{"compound": "orthorhombic intermetallic Y5InGa2", "space_group": "Fmmm", "system": "point defect Hg_In, on 1 of 4 sublattice sites", "method": "r2SCAN+SOC", "density of electronic states g(E) within roughly 0.4 eV on either side of the Fermi level [states/eV per atom]": 0.836}
{"compound": "Al1 Na1 P2 Se6", "system": "neutral point defect V_Al in a sheet, supercell of 40 atoms", "method": "GGA-PBEsol", "calculated largest Eg near the Fermi energy [eV]": 1.808, "calculated energy separation between the highest filled and lowest empty states [eV]": 0.000}
{"compound": "monoclinic mercury zinc sulfide (Hg2Zn3S5)", "space_group": "Cm", "system": "point defect Al_Zn (site 3 of 3), on 1 of 9 sublattice sites", "method": "GGA-PBEsol", "ΔE_sub [eV]": 0.02}
{"compound": "monoclinic scandium sulfide (Sc6S5)", "space_group": "C2/m", "system": "(110) slab, thickness t = 15.5 Å", "method": "HISS", "remark": "doubtful: it includes the strain energy of another functional's geometry", "surface energy per unit area [J/m^2]": 1.17}
{"compound": "monoclinic lanthanum tantalate", "system": "point defect Sn_Ta, doped with 12.5% tin", "method": "N12", "total spin moment ms of the cell [μ_B]": 1.001, "largest local spin magnetic moment μ_spin [μ_B]": 0.413}
{"compound": "MgScRhZn", "space_group": "F-43m", "system": "Pt substituting for Rh, 1 in 8", "method": "vdW-DF-cx", "ΔE_sub [eV]": -0.95}
{"compound": "monoclinic Hf1 Pt1 S8 Ti1 Zr1", "space_group": "P2/m", "method": "rev-vdW-DF2", "median energy of optical transitions [eV]": 2.556}
{"compound": "orthorhombic Ga3 In1 P1 Sb3", "space_group": "Amm2", "system": "point defect Bi_Sb (next to 3 Ga and 1 In), on 1 of 12 sublattice sites", "method": "r²SCAN", "a-axis lattice constant [Å]": 4.311, "b-axis lattice constant [Å]": 8.580, "length of lattice vector c [Å]": 12.18, "average distance from the impurity site to the 4 nearest atoms [Å]": 2.734, "per-atom volume change ΔV/V0 [%]": 0.614}
{"compound": "orthorhombic lead cadmium sulfide (Pb4CdS5)", "space_group": "Immm", "system": "(001) slab, thickness t = 10.3 Å", "method": "LDA", "remark": "doubtful: it includes the strain energy of another functional's geometry", "surface energy per unit area [J/m^2]": 0.88}
{"compound": "cubic intermetallic YScIrZn (110)", "space_group": "F-43m", "system": "thickness t = 4.7 Å", "method": "r²SCAN", "density of electronic states g(E) within roughly 0.2 eV on either side of the Fermi level [states/eV per atom]": 0.982}
{"compound": "monoclinic Al1 In2 P1 Sb2", "space_group": "Cm", "system": "neutral point defect P_Al (next to 2 P and 2 Sb), supercell size: 36 atoms, reference: pure elements", "method": "r2SCAN+D4", "energy of formation [eV]": 2.09}
{"compound": "tetragonal intermetallic Sc6AlSn", "space_group": "P4/mmm", "system": "point defect Pb_Sn, on 1 of 4 sublattice sites", "method": "r2SCAN+SOC", "density of electronic states g(E) within roughly 0.4 eV on either side of the Fermi level [states/eV per atom]": 1.434}